Sr₈Bi₄OF₂ (#139), (101) surface plane, terminated by a half layer of SrO over Sr, from the bulk band edges / HSE06 / electron affinity 1.38 eV
Ti₃Ni₄Sb₄ (#121), (001) surface plane, terminated by 2 Ni over Sb, from the bulk band edges / HSE06 / electron affinity 3.62 eV
AuGeP (#5), (110) surface plane, terminated by P over Au, from the bulk band edges / HSE06 / electron affinity 4.86 eV
cation-ordered rocksalt Li₃NbO₄, (110) surface plane, terminated by Li₂O₂ over Li₂Nb, from the bulk band edges / HSE06 / electron affinity 1.76 eV